Compound, Theory, Remark, Result
"tetragonal InGaP₂ (112) [zincblende (110)] on a tetragonal AlInP₂ (112) [zincblende (110)] substrate, coincidence cell 2", r2SCAN+rVV10, not checked against measurements, valence band offset (InGaP₂ relative to AlInP₂) 0.26 eV; conduction band offset (InGaP₂ relative to AlInP₂) -0.17 eV
orthorhombic Ag₂BaSnS₄ (001) on an orthorhombic ScAlN₂ (110) [wurtzite (10-10)] substrate, r2SCAN+rVV10 with HSE06 band edges, -, valence band offset (Ag₂BaSnS₄ relative to ScAlN₂) 1.02 eV; conduction band offset (Ag₂BaSnS₄ relative to ScAlN₂) -1.87 eV
Pt (111)/ZrO₂ (001) (baddeleyite structure) interface, r2SCAN+rVV10 with HSE06 band edges, -, Schottky barrier height for electrons 1.91 eV
InAs (001) contacted by MoN, r2SCAN with HSE06 band edges, this method failed a lab check: a barrier's change between two contacts on one III–V crystal; this method failed a lab check: a barrier's change between two nitrides or other such compounds on Si or Ge, Schottky barrier height for electrons -0.67 eV; Schottky barrier height for holes 0.92 eV
Al₀.₈₁₂₅Ga₀.₁₈₇₅As₀.₇₅Sb₀.₂₅/Ga₀.₇₅In₀.₂₅As interface on GaAs(001), HSE06+SOC, -, conduction band offset (Ga0.75In0.25As relative to Al0.8125Ga0.1875As0.75Sb0.25) -0.374 eV; valence band offset (Al0.8125Ga0.1875As0.75Sb0.25 relative to Ga0.75In0.25As) -0.095 eV; calculated band gap E_g of Al₀.₈₁₂₅Ga₀.₁₈₇₅As₀.₇₅Sb₀.₂₅ 1.419 eV; calculated band gap E_g of Ga0.75In0.25As 0.950 eV
monoclinic HfO₂ (10-1) covered by orthorhombic ZnGeN₂ (100), r2SCAN+rVV10, -, interfacial work of separation 2.16 J m-2; minimum atom–atom distance between film and substrate 1.77 angstrom; interface dipole potential -0.07 eV
Ru (0001)/Ta₂O₅ (110) (B-type pentoxide structure) interface, r2SCAN+rVV10 with HSE06 band edges, -, Schottky barrier height for electrons 1.88 eV
bilayer NiBr₂, r2SCAN+rVV10, -, work of adhesion 0.22 J m-2; shear stiffness K_s 10.5 GPa/nm; interlayer gap between outermost atomic planes 3.297 angstrom
Ta3Sn on AlGaN2(0001), r2SCAN with HSE06 band edges, this method failed its lab check, Schottky barrier height for electrons 0.76 eV; Schottky barrier height for holes 3.43 eV
Ga₀.₉₃₇₅In₀.₀₆₂₅N/Al₀.₈₁₂₅In₀.₁₈₇₅N interface on ZnO(0001), HSE06+SOC, -, conduction band offset (Al0.8125In0.1875N relative to Ga0.9375In0.0625N) 0.545 eV; calculated band gap E_g of Ga0.9375In0.0625N 2.900 eV; calculated band gap E_g of Al0.8125In0.1875N 3.665 eV
P63/mmc Cr2AlC(0001) on Pm-3m CsAu(110), r2SCAN+rVV10, this method failed a lab check: work of separation, interfacial work of separation 1.42 J m-2
chalcopyrite MgGeP₂ (110) on a tetragonal CdSiAs₂ (110) substrate, r2SCAN+rVV10 with dielectric-dependent hybrid r2SCAN band edges, not checked against measurements, valence band offset (MgGeP₂ relative to CdSiAs₂) -0.70 eV; conduction band offset (MgGeP₂ relative to CdSiAs₂) 0.03 eV
Pt2Si on InAs(001), DFT-r2SCAN, -, interfacial energy σ 0.92 J m-2
P-3m1 ZrS2(0001) on Fm-3m CaF2(111), r2SCAN+rVV10, -, interfacial work of separation 0.30 J m-2; minimum atom–atom distance between film and substrate 3.28 angstrom; interface dipole potential -0.14 eV
1L-Sb₂Te₃/1L-ZrNCl, r2SCAN+rVV10 with HSE06 band edges, -, conduction band offset (Sb₂Te₃ relative to ZrNCl) 0.069 eV
perovskite SrBiO₃ (011) covered by orthorhombic CaTi₂O₄ (010), r2SCAN+rVV10, -, minimum atom–atom distance between film and substrate 1.86 angstrom; interface dipole potential -0.40 eV
Fddd RuAl2(101) on I-42d AgAlS2(110), r2SCAN+rVV10 with HSE06 band edges, -, valence band offset (RuAl₂ relative to AgAlS₂) 2.25 eV; conduction band offset (RuAl₂ relative to AgAlS₂) -0.35 eV
ferroelectric orthorhombic HfO₂ (100) covered by cubic LaNi₂ (100), r2SCAN+rVV10, -, minimum atom–atom distance between film and substrate 2.01 angstrom; interface dipole potential -1.24 eV
cubic Si (100) covered by rock-salt KI (100), r2SCAN+rVV10, -, interfacial work of separation 0.27 J m-2; minimum atom–atom distance between film and substrate 2.66 angstrom; interface dipole potential -1.09 eV
cubic Mg₂Sn (110) covered by tetragonal MnIr (112), r2SCAN+rVV10, this method failed a lab check: work of separation, interfacial work of separation 3.00 J m-2
Ge₀.₉₀₆₂₅Si₀.₀₉₃₇₅/Al₀.₈₇₅Ga₀.₁₂₅As₀.₈₁₂₅P₀.₁₈₇₅ interface on Ge(110), HSE06+SOC, this method failed a lab check: barrier for electrons, conduction band offset (Al0.875Ga0.125As0.8125P0.1875 relative to Ge0.90625Si0.09375) 0.030 eV
AlSb (110) contacted by VSi₂, r2SCAN with HSE06 band edges, this method failed a lab check: a barrier's change between two contacts on one III–V crystal; this method failed a lab check: a barrier's change between two nitrides or other such compounds on Si or Ge, Schottky barrier height for electrons 0.76 eV; Schottky barrier height for holes 0.81 eV
MgSe₀.₃₇₅S₀.₆₂₅/CdTe₀.₃₁₂₅S₀.₆₈₇₅ interface on InP(001), HSE06+SOC, -, conduction band offset (CdTe0.3125S0.6875 relative to MgSe0.375S0.625) -1.255 eV; valence band offset (MgSe0.375S0.625 relative to CdTe0.3125S0.6875) -1.426 eV; calculated band gap E_g of MgSe0.375S0.625 3.826 eV; calculated band gap E_g of CdTe0.3125S0.6875 1.145 eV
tetragonal PrOBr (001) covered by bcc Nb (110), r2SCAN+rVV10, -, minimum atom–atom distance between film and substrate 2.70 angstrom; interface dipole potential 1.00 eV
β-Al0.25Ga1.75O3/β-Al1.5Ga0.5O3 on β-AlGaO3(−201), a dielectric-dependent hybrid+SOC, -, conduction band offset (β-Al₁.₅Ga₀.₅O₃ relative to β-Al₀.₂₅Ga₁.₇₅O₃) 1.089 eV; calculated band gap E_g of β-Al₀.₂₅Ga₁.₇₅O₃ 5.458 eV; calculated band gap E_g of β-Al₁.₅Ga₀.₅O₃ 6.933 eV
tetragonal Sr₃SiO₅ (101) covered by monoclinic V₂O₅ (001), r2SCAN+rVV10, -, interfacial work of separation 0.69 J m-2; minimum atom–atom distance between film and substrate 2.36 angstrom; interface dipole potential 2.11 eV
SiGe (001) contacted by ZrPt₃, DFT-r2SCAN, -, interfacial energy σ 0.13 J m-2
Sn (100)/CaWO₄ (001) (scheelite structure) interface, r2SCAN+rVV10 with HSE06 band edges, -, Schottky barrier height for electrons 1.25 eV
hexagonal Ti (10-10) covered by tetragonal LaOCl (001), r2SCAN+rVV10, an idealized interface; this method failed its lab check, relaxed-ion inverse interface capacitance -1.1 m²/F; static EOT adder with relaxed ions -0.4 angstrom
wurtz-stannite Cu₂CdSiS₄ (010) covered by hexagonal LaCu₂ (0001), r2SCAN+rVV10, -, minimum atom–atom distance between film and substrate 2.97 angstrom; interface dipole potential -1.13 eV
tetragonal SnO₂ (110) covered by body-centered tetragonal In (001), r2SCAN+rVV10, this method failed a lab check: work of separation, interfacial work of separation 1.28 J m-2
"crystalline PtTa in contact with HfSiO₄, with 2 O/nm² at the interface", r2SCAN with HSE06 band edges, a learned potential made the glass; doubtful, Schottky barrier height for holes 4.345 eV